Computed values

Task: estimate the HSE06 result for near-interface Zn_Hf in an a-HfO2/a-InGaZn4O7 stack (distance to interface 1 = 1.7 Å, in a-HfO2, O coordination number 7) (remark: one site in one model; the glass itself may hold the carrier; includes a wider rearrangement of the stack; this method missed its lab check; includes rebonding).
Answer: vertical trap level ET − EV(a-InGaZn4O7) for charge -1 → -2 2.24 eV, structural relaxation energy after vertical charging, q = -1 to q = -2 1.40 eV and ΔQ = (Σ mi ΔR_i²)^½ between charge states -1 and -2 12.5 amu^½ Å

Task: estimate the HSE06 result for interstitial In near the a-Al2O3/a-InGaZn4O7 interface (located 1.6 Å inside the amorphous InGaZn4O7 layer from interface 2, coordinated by 5 O at charge +3 and by 4 O + 1 Zn at charge +1) (remark: one site in one model; a metastable level; the glass itself may hold the carrier; includes a wider rearrangement of the stack; the defect moves or rebonds away from this site; not converged with the cell's size; this method missed its lab check; includes rebonding).
Answer: vertical trap level ET − EV(a-InGaZn4O7) for charge +1 → +2 1.26 eV, structural relaxation energy after vertical charging, q = +1 to q = +2 0.96 eV and ΔQ = (Σ mi ΔR_i²)^½ between charge states +2 and +1 4.4 amu^½ Å